Q: What does scalar-relativistic MP2 give for the K–Bi pair (neutral atoms, isolated) (lowest electronic state found, relative to the separate atoms) (remark: not checked against measurements; lacks spin-orbit coupling, which matters here)?
A: The interatomic potential at 1.8 Å is 11.12 eV, the interatomic potential at 2 Å is 5.686 eV, the interatomic potential at 2.2 Å is 3.031 eV, the interatomic potential at 2.4 Å is 1.385 eV, the interatomic potential at 2.6 Å is 0.359 eV and the interatomic potential at 2.8 Å is -0.326 eV.